Calculated properties

H<sub>3</sub>PO<sub>4</sub>-mediated Sn–O bond scission in the SnO<sub>2</sub> model cluster SnF<sub>3</sub>-OSn(OH)<sub>3</sub> in water, extra explicit waters: 3, etchant: 1 M, path: new group binds to the metal first
functional: ωB97M-V/C-PCM//B3LYP-D4
remark: this method missed its lab check; includes the metal's uptake of water; the metal may hold too few waters; forms with a further bridge, which can be much lower, were left out
free energy of the pre-reaction complex with respect to the isolated reactants at 25 °C: -153.3 kJ mol⁻¹
ΔG(INT) relative to isolated reactants (bond unbroken, new metal-bound group other than H₂O, T = 25 °C): -190.6 kJ mol⁻¹
product-complex free energy at 25 °C, referenced to the free reactants: -162.5 kJ mol⁻¹

gaseous BMeI, name: iodo(methyl)boron
functional: G0W0@ωB97X-D3(BJ)//ωB97X-D3(BJ)
remark: not checked against measurements
E<sub>B</sub> of occupied level 7 (numbered from the HOMO, degenerate levels grouped): 14.8 eV
E<sub>B</sub> of occupied level 8 (numbered from the HOMO, degenerate levels grouped): 15.1 eV
E<sub>B</sub> of occupied level 9 (numbered from the HOMO, degenerate levels grouped): 15.6 eV
E<sub>B</sub> of occupied level 10 (numbered from the HOMO, degenerate levels grouped): 21.7 eV
E<sub>B</sub> of occupied level 11 (numbered from the HOMO, degenerate levels grouped): 23.2 eV

hydroxylated (101) face of α-cristobalite SiO<sub>2</sub> with 4.9 OH nm⁻² present as single silanols, band of the umbrella of CH3 bonded to C (one mode per cell) at the reacting site before the step O-Hf(NEtMe)(OH)2* + H2O → O-Hf(OH)3* + HNEtMe (earlier: Hf(NEtMe)4 binds at O-H and loses NEtMe as HNEtMe, then H2O replaces the grafted group's NEtMe with OH, releasing HNEtMe (twice)), cell area 1.6 nm²
functional: DFT (PBEsol)
remark: such values missed their lab check in r2SCAN+rVV10
harmonic frequency: 1329 cm⁻¹

SiH3SiH2 adsorbed on Ru/Si-terminated CsCl-type RuSi(110) precovered with 6.2 CO per nm², 0.97 nm² cell
functional: rev-vdW-DF2
remark: this method missed its lab check on clean surfaces
energy of formation from SiH<sub>4</sub>(g) and H<sub>2</sub>(g): -1.14 eV

amorphous mixed oxide of indium, gallium and zinc in the atomic proportions 1:4:1, O atom (bonded to 2 Ga and 1 Zn; 2.70 Å from the defect) at an O vacancy holding one H (charge -1; as H on metal; the missing O was bonded to 2 Ga and 1 Zn; nearest metals Ga at 1.5 Å, Ga at 1.5 Å, Zn at 2.1 Å, Zn at 3.5 Å and Zn at 3.6 Å)
functional: HSE06 on r2SCAN geometries
remark: such values missed their lab check; a learned potential made the glass; metals trap two of the electrons, and in HSE06 such forms are almost never as stable as charge +1
¹⁷O quadrupole coupling constant (C_Q): 6.06 MHz

reaction Ru(cymene)(tmm)* → Ru(cyclo[C(C(CH3)2)CHCHC(CH3)CHCH])(tmm)* + H* on Ru(0001) precovered with 3.8 NH per nm², 1.59 nm² cell, cymene: p-cymene, tmm: trimethylenemethane
functional: RPBE//rev-vdW-DF2
remark: any barrier to entering the layer is left out
TS energy vs. gas-phase reactant: 2.50 eV

zinc-blende-type GaN alloyed with Sr and Ge at cation fractions of 12.5% and 12.5%, respectively, zero external stress, random alloy modelled by one Ga<sub>36</sub>Sr<sub>6</sub>Ge<sub>6</sub>N<sub>48</sub> SQS
functional: r2SCAN+rVV10
crystal volume per cation-sublattice site: 24.44 Å³

clean (10-10) surface of wurtzite ZnO, surface Zn atom (bonded to 3 O, and to N of the adsorbate; 0.1 Å above the adsorbate-free surface's top heavy atom; one of 2 alike) beside the adsorbed product of the step Zr(NMe2)4 → Zr(NMe2)3* + NMe2*, adsorbed at an areal density of 0.75/nm²
functional: HSE06 ΔSCF on r2SCAN+rVV10 geometries
remark: its lab check passed, but had no case like this; its calibration, in a metal, may not carry over; the product may have lower forms
Zn 2p3/2 core-level binding energy (CLBE, from the surface's pre-adsorption vacuum level, aligned to one measured peak): 1026.13 eV